formula & space group & method & result \\
\hline
Au₂BiP₂ & Cmcm & r2SCAN meta-GGA & width of hyperbolic range 0.00 eV; mean interband ε2 from 800 to 2500 nm 32 \\
Y2Fe3Ga9 & Cmcm & r2SCAN meta-GGA & states at the Fermi level 0.38 per eV per atom \\
Co₃Ir & P6̄m2 & HSE06 hybrid DFT & theoretical band gap 0.00 eV \\
RbNaZnS2 & C2/c & r²SCAN+rVV10 & energy of formation -1.21 eV/atom \\
LaFeC2 & P41 & r2SCAN meta-GGA & plasma frequency 0.26 eV; rms Fermi velocity 1.29 ×10⁵ m/s; resistivity times mean free path 987 ×10⁻¹⁶ Ω m²; lowest plasma frequency 0.23 eV; highest plasma frequency 0.28 eV; resistivity times mean free path along best axis 917 ×10⁻¹⁶ Ω m² \\
Cl₆CuLi₂Pd & P1 & r2SCAN meta-GGA & volume 20.7 Å³/atom \\
Ti2RhCu & P4/mmm & r2SCAN meta-GGA & interband ε2 (0.5 eV) 52; interband ε2 (0.75 eV) 49; interband ε2 (1 eV) 61; interband ε2 (1.25 eV) 45; interband ε2 (1.5 eV) 27; interband ε2 (2 eV) 14 \\
Sr2Zn3In5 & P-4m2 & r2SCAN meta-GGA & theoretical band gap 0.00 eV \\
PdPt₆Ta & P4/mmm & r2SCAN meta-GGA & field gradient Vzz (Ta) -6.47 ×10²¹ V/m²; field gradient's asymmetry (Ta) 0.00; quadrupole coupling size (Ta) 496 MHz; highest NQR line (Ta) 106 MHz; field gradient Vzz (Pd) -1.60 ×10²¹ V/m²; field gradient's asymmetry (Pd) 0.00 \\
Cl₁₂Mn₃Tl₅ & P6̄2m & r²SCAN+U+rVV10 & nearest neighbours (Mn–Cl) 2.50 Å; nearest neighbours (Tl–Cl) 3.07 Å \\
RaSb₂Sr₂ & P3̄m1 & r²SCAN+rVV10 & mean Bader basin volume (Ra) 36.8 Å³; mean Bader basin volume (Sr) 24.2 Å³; mean Bader basin volume (Sb) 66.9 Å³ \\
Cu₂La₃Rh₂Si₄ & Immm & r2SCAN meta-GGA & field gradient Vzz (Rh) -2.76 ×10²¹ V/m²; field gradient's asymmetry (Rh) 0.23; field gradient Vzz (Cu) 6.64 ×10²¹ V/m²; field gradient's asymmetry (Cu) 0.33; quadrupole coupling size (Cu) 35.3 MHz; highest NQR line (Cu) 18.0 MHz \\
AsBaCdPSr & Cmc2₁ & HSE06 hybrid DFT & theoretical band gap 1.37 eV \\
PScZr & Pnma & r2SCAN meta-GGA & volume 18.3 Å³/atom \\
Na2FeSnF6 & P1 & r²SCAN+U & effective density of valence states at 300 K 1.3e+21 per cm³; distance to the next valence band of its spin 1.00 eV; distance to the valence top of the other spin 0.60 eV \\
As₃Ca₄Pd₄ & C2/c & r2SCAN meta-GGA & nearest neighbours (Pd–As) 2.49 Å; nearest neighbours (Ca–Pd) 2.95 Å; nearest neighbours (Ca–As) 2.98 Å \\
AlPb₂Zr₅ & I4/mcm & r2SCAN meta-GGA & states at the Fermi level 0.85 per eV per atom \\
Ir₄La₂Si₃Sn & P4̄m2 & r2SCAN meta-GGA & interband ε2 (0.5 eV) 28; interband ε2 (0.75 eV) 23; interband ε2 (1 eV) 41; interband ε2 (1.25 eV) 29; interband ε2 (1.5 eV) 24; interband ε2 (2 eV) 15 \\
Ni₃PdV₂ & Pmm2 & r2SCAN meta-GGA & mean Bader charge (V) 1.05 e; mean Bader charge (Ni) -0.45 e; mean Bader charge (Pd) -0.73 e \\
Be₂Cl₈NpTl & R3̄ & r²SCAN+rVV10 & sizes of spin moments (with spin-orbit coupling, Np) 3.57 μB; net spin moment (with spin-orbit coupling) 3.88 μB per formula unit \\
La₃Pt₇Si₄ & C2/m & r2SCAN meta-GGA & interband ε2 (0.5 eV) 57; interband ε2 (0.75 eV) 41; interband ε2 (1 eV) 36; interband ε2 (1.25 eV) 26; interband ε2 (1.5 eV) 19; interband ε2 (2 eV) 17 \\
AgF₄Mn & I4₁md & r²SCAN+U & Curie temperature 39 K; mean field temperature 59 K; Curie Weiss temperature 59 K; magnon bandwidth 15 meV; spin wave stiffness 21 meV Å²; exchange stiffness 0.38 pJ/m \\
BCu₂FeO₅ & P1 & r²SCAN+U & net moment 0.00 μB/atom \\
NaCa2OsO6 & P21/c & HSE06 hybrid DFT & sizes of the largest moments within atomic spheres (Os) 0.43 μB \\